compound, symmetry, case, functional, remark, result
La5Pb3S, P63/mcm, "Sb substituting for Pb, 1 in 12", HSE06 hybrid DFT, -, electronic DOS in a window of about ±0.4 eV centered on the Fermi energy 0.529 states/eV per atom
Ba2Zn3In4Sn, "P-4m2, no. 115", "Zn(In)^× defect (site 2 of 3), 30-atom simulation cell", r2SCAN meta-GGA, -, electronic DOS in a window of about ±0.4 eV centered on the Fermi energy 0.364 states/eV per atom
SrMg5, "P6/mmm, no. 191", "Pb(Mg) defect (6-fold site), 3.33% Pb-doped", DFT (PBEsol), -, electronic DOS in a window of about ±0.4 eV centered on the Fermi energy 0.544 states/eV per atom
InB2P2As, "P3m1, no. 156", "Sb(As) defect, 1/4 substitution", HSE06 hybrid DFT, -, electronic DOS in a window of about ±0.4 eV centered on the Fermi energy 0.056 states/eV per atom
AuAl, "Pnma, no. 62", "Ag(Au) defect, 25% Ag-doped", MS-PBEl, "doubtful: the cells may differ in a second way, such as a distortion that only some of them made, so their differences needn't come from the stated change", electronic DOS in a window of about ±0.4 eV centered on the Fermi energy 0.219 states/eV per atom
LaPd9In2, P4/mmm, "neutral La-on-In antisite, 24-atom cell", DFT (PBEsol), -, electronic DOS in a window of about ±0.4 eV centered on the Fermi energy 0.532 states/eV per atom
Sc2Pt3Sn, "P-3m1, no. 164", "Pb(Sn) defect, 1/6 substitution", HSE06 hybrid DFT, -, electronic DOS in a window of about ±0.4 eV centered on the Fermi energy 0.379 states/eV per atom
Mg6ZnGa, "Amm2, no. 38", -, r2SCAN+D3(BJ)+SOC, -, electronic DOS in a window of about ±0.4 eV centered on the Fermi energy 0.350 states/eV per atom
pyrite-type ruthenia, -, -, HSE06 hybrid DFT, -, electronic DOS in a window of about ±0.4 eV centered on the Fermi energy 0.282 states/eV per atom
TiMoC2, R-3m, "Nb substituting for Mo, 1 in 7", r2SCAN meta-GGA, -, electronic DOS in a window of about ±0.4 eV centered on the Fermi energy 0.327 states/eV per atom
Hf6BGe2, P31m, "Ta substituting for Hf (14-fold site), 1 in 18", HSE06 hybrid DFT, -, electronic DOS in a window of about ±0.4 eV centered on the Fermi energy 0.336 states/eV per atom
Ti2TaZn6, "P6/mmm, no. 191", "Ag(Zn) defect, 1/18 substitution", r2SCAN meta-GGA, -, electronic DOS in a window of about ±0.4 eV centered on the Fermi energy 0.651 states/eV per atom
Ba2TiTaO6, "Fm-3m, no. 225", "V(Ba)^× defect, 40-atom simulation cell", r2SCAN meta-GGA, -, electronic DOS in a window of about ±0.4 eV centered on the Fermi energy 0.198 states/eV per atom
MnAu5Cu, "P4/mmm, no. 123", "Cu(Au)^× defect (11-fold site), 28-atom simulation cell", HSE06 hybrid DFT, -, electronic DOS in a window of about ±0.4 eV centered on the Fermi energy 0.199 states/eV per atom; spin polarization near the Fermi level -3.94 %; total magnetization of the cell 19.32 μB; highest spin moment of any atom 4.581 μB
TiMo3S2Se6, "P3m1, no. 156", "V(S)^× defect (site 2 of 2), 48-atom simulation cell", HSE06 hybrid DFT, -, electronic DOS in a window of about ±0.4 eV centered on the Fermi energy 0.081 states/eV per atom
fluorite-type platinum dialuminide, -, "W(Pt) defect, 1/8 substitution", HSE06 hybrid DFT, -, electronic DOS in a window of about ±0.4 eV centered on the Fermi energy 0.387 states/eV per atom